With GGA-PBE, we obtain for monoclinic Ti3NbO8 (P2/m) (+1.5% biaxial strain in the (100) plane) (remark: doubtful) a density of states within about 0.4 eV of the Fermi energy of 0.371 states/eV per atom. With HSE, we obtain for rhombohedral TlGa3AlN5 (R3m) a calculated smallest valence-to-conduction band gap at the same k-point of 0.793 eV. With PET-OMat-S (machine-learned potential), we obtain for half-Heusler MgAuSn (F-43m) a bulk modulus of 62 GPa. With GGA-PBEsol, we obtain for orthorhombic Au3Ag3Sn2 (Pmm2) (+0.8% uniaxial strain along [010]) a ΔE vs. the undeformed cell of 0.308 meV/atom and a σ (uniaxial, tension positive) of 0.766 GPa. With PET-MAD-S 1.6 (machine-learned potential), we obtain for tetragonal TaW2 (I4/mmm) a V/N of 16.5 Å³/atom. With Stillinger-Weber (force field), we obtain for trigonal Cd4Hg2SeTe5 (P3m1) a bulk modulus of 44 GPa. With r²SCAN, we obtain for orthorhombic ordered Hf0.75Zr0.25O2 (Amm2) (remark: doubtful: it includes the strain energy of another functional's geometry) a formation energy of -3.74 eV atom⁻¹. With MACE-MPA-0 (machine-learned potential), we obtain for monoclinic ordered Ge1.5Si1.5N4 (Pm) a V/N of 11.6 Å³/atom. With GGA-PBE, we obtain for a sheet of GeBi2Se2Te2 (remark: doubtful) an ionization energy of 4.65 eV. Calculations on rhombohedral IrCu (R-3m) (started as C2/m) with WC yield a mean Fermi velocity ⟨v_F⟩ of 3.829 10⁵ m/s. With TPSS, we obtain for tetragonal Ca3Cu2O4Cl2 (I4/mmm) (remark: doubtful) a density of states within about 0.4 eV of the Fermi energy of 0.145 states/eV per atom. Calculations on tetragonal CaMnSe2 (I41/amd) with LDA (remark: doubtful) yield an orientationally averaged effective hole mass (harmonic average) of 0.612 mₑ. With GGA-PBEsol, we obtain for trigonal ordered ZnS0.5Se0.5 (P3m1) (+0.5% uniaxial strain along [0001]) a lattice parameter a of 3.881 Å, a c of 19.19 Å, a ρ of 4.814 g/cc, a nearest-neighbor distance averaged over all atoms of 2.366 Å, a min. S–1NN distance of 2.321 Å and a distance from S to its farthest first-shell neighbor of 2.359 Å. With GGA-PBEsol, we obtain for TaW (Cmmm) (-2.4% biaxial strain in the (100) plane) (remark: without LO-TO splitting) a top zone-centre optical mode of 211 cm^-1. Calculations on trigonal GaAl2As3 (P3m1) (+1.2% biaxial strain in the (0001) plane) with HSE yield a calculated electronic band gap of 1.70 eV. With PBE+D3(BJ), we obtain for hexagonal Mo3ReS8 (P-6m2) (+1.5% biaxial strain in the (0001) plane) (remark: doubtful) a density of states within about 0.4 eV of the Fermi energy of 0.272 states/eV per atom and a DOS spin polarization near E_F of 15.56 %.